Calculated properties

Task: estimate the DD-PBE0 on HSE06 geometries result for the Al-W pair (AlZr–WHf) in HfZrO4 (HZO) in Pc, no. 7 (polar orthorhombic phase, Hf/Zr in alternating (001) planes, q = -1, S = 1, approx. C1 symmetry).
Answer: integrated spin density summed over all Al sites 0.01 electrons, integrated spin density summed over all Hf sites 0.03 electrons, integrated spin density summed over all O sites 0.41 electrons, integrated spin density summed over all W sites 1.51 electrons and integrated spin density summed over all Zr sites 0.05 electrons

Task: estimate the r2SCAN on HSE06 geometries result for the Al-Mn pair (AlGa–MnGa) in α-gallium nitride (defect charge -1, electron spin 5/2, point symmetry ~C1).
Answer: integrated spin density summed over all Al sites 0.01 electrons, integrated spin density summed over all Ga sites 0.12 electrons, integrated spin density summed over all Mn sites 4.48 electrons and integrated spin density summed over all N sites 0.39 electrons

Task: estimate the DD-PBE0 on HSE06 geometries result for Al on Y's site in cubic Y2O3 in Ia-3 (charge +1, spin 1/2, on the Y site with 6 O at a mean 2.28 Å, about C1 symmetry).
Answer: integrated spin density summed over all Al sites -0.01 electrons, integrated spin density summed over all O sites 1.03 electrons and integrated spin density summed over all Y sites -0.03 electrons

Task: estimate the DD-PBE0 on HSE06 geometries result for the Be-Ge pair (BeAl–GeAl) in wurtzite aluminum nitride (defect charge +1, electron spin 1/2, point symmetry ~C1).
Answer: integrated spin density summed over all Al sites 0.01 electrons, integrated spin density summed over all Be sites 0.01 electrons, integrated spin density summed over all Ge sites 0.00 electrons and integrated spin density summed over all N sites 0.99 electrons

Q: What does PBEsol on HSE06 geometries give for Mo on Al's site in alpha-Al2O3 in R-3c (charge -1, spin 1, about C3 symmetry)?
A: The integrated spin density summed over all Al sites is 0.06 electrons, the integrated spin density summed over all Mo sites is 1.53 electrons and the integrated spin density summed over all O sites is 0.41 electrons.